DFT results

PBEsol run on perovskite SrZrO3 with 1 Sc and 1 Ta both substituting for Zr per 8 formula units, lowest arrangement found, stress-free, space group P-1, pseudocubic axes a ≤ b ≤ c, single domain at 0 K and fixed strain (remark: the same calculation in r2SCAN+rVV10 missed its lab check; its force constants are noisier than usual) finished: lowest principal static permittivity = 36.5, middle principal static permittivity = 38.8, highest principal static permittivity = 41.2
r2SCAN+rVV10 with PBEsol's Born charges and ε∞ run on perovskite SrHfO3 with 1 In substituting for Hf and 1 H interstitial per 8 formula units, lowest arrangement found, stress-free, space group P1, pseudocubic axes a ≤ b ≤ c, single domain at 0 K and fixed strain (remark: this method missed its lab check) finished: lowest principal static permittivity = 21.9, middle principal static permittivity = 25.3, highest principal static permittivity = 28.5
PBEsol run on In-doped rutile TiO2 with 2 In replacing Ti and 1 O vacancy per 16 formula units, lowest arrangement found, stress-free, space group P1, the ideal rutile cell's axes a ≤ b, single domain at 0 K and fixed strain (remark: the same calculation in r2SCAN+rVV10 missed its lab check; the rutile cell can't hold a distortion that may lower it; undoped rutile TiO2 comes out much too soft) finished: lowest principal static permittivity = 32.9, middle principal static permittivity = 85.3, highest principal static permittivity = 163
r2SCAN+rVV10 with PBEsol's Born charges and ε∞ run on perovskite KNbO3, (111) film at 0% biaxial strain, space group Cm, pseudocubic axes a ≤ b ≤ c, single domain at 0 K and fixed strain (remark: this method missed its lab check; functionals give different space groups; the cell is polar, so this may be a frozen ferroelectric's response) finished: lowest principal static permittivity = 27.8, middle principal static permittivity = 46.0, highest principal static permittivity = 55.4
r2SCAN+rVV10 with PBEsol's Born charges and ε∞ run on perovskite BaTiO3 with 2 Sr for Ba and 2 Hf for Ti in 8 formula units, one quasi-random cell, stress-free, space group Cm, pseudocubic axes a ≤ b ≤ c, single domain at 0 K and fixed strain (remark: this method missed its lab check; the cell is polar, so this may be a frozen ferroelectric's response) finished: lowest principal static permittivity = 27.7, middle principal static permittivity = 50.6, highest principal static permittivity = 52.8